{"formula": "cubic perovskite PbSnO₃", "sg": "Pm3̄m", "xc": "DFT-PBEsol", "remark": "doubtful: it includes the strain energy of another functional's geometry", "energy of formation [eV per atom]": -1.43}
{"formula": "ZrMoTe₈", "sg": "P422", "xc": "PET-OMat-S (machine-learned potential)", "energy of formation [eV per atom]": -0.35}
{"formula": "CuWO3", "sg": "Pm-3m", "xc": "DFT-PBEsol", "energy of formation [eV per atom]": -1.30}
{"formula": "InAlPAs", "sg": "Pmm2", "xc": "DFT-PBEsol", "energy of formation [eV per atom]": -0.34}
{"formula": "Pr₂Co₉Ge₃", "sg": "C2/c", "xc": "DFT-PBE", "energy of formation [eV per atom]": -0.20}
{"formula": "PbSi₃C₂Ge₂", "sg": "Cmm2", "xc": "DFT-r2SCAN", "energy of formation [eV per atom]": 0.45}
{"formula": "K₆PAs", "sg": "P6̄m2", "xc": "PBE+D3(BJ)", "energy of formation [eV per atom]": -0.32}
{"formula": "GeBi3SbSe7", "sg": "P3m1", "xc": "optB88-vdW", "energy of formation [eV per atom]": -0.36}
{"formula": "InVSi₂S₂", "sg": "P4mm", "xc": "DFT-PBE", "energy of formation [eV per atom]": -0.13}
{"formula": "TaW", "sg": "Imma", "xc": "PET-MAD-S 1.6 (machine-learned potential)", "energy of formation [eV per atom]": -0.08}
{"formula": "InGaAlP₃", "sg": "Cm", "case": "Cm configuration, 57% heteroatomic pairs", "xc": "PET-OMAD-S+D3(BJ) (machine-learned potential)", "energy of formation [eV per atom]": -0.33}
{"formula": "SiH₄", "sg": "Cmcm", "xc": "DFT (LDA)", "energy of formation [eV per atom]": 0.25}
{"formula": "TaWCo6", "sg": "P-6m2", "xc": "PET-OMat-S (machine-learned potential)", "energy of formation [eV per atom]": -0.18}
{"formula": "Mg₂HfZrO₆", "sg": "P4/mmm", "xc": "DFT-PBEsol", "energy of formation [eV per atom]": -2.66}
{"formula": "spinel Ni₂GeO₄", "case": "ferromagnetic configuration", "xc": "DFT-PBEsol", "energy of formation [eV per atom]": -1.16}
{"formula": "CoCu", "sg": "Cmmm", "xc": "DFT (LDA)", "energy of formation [eV per atom]": 0.20}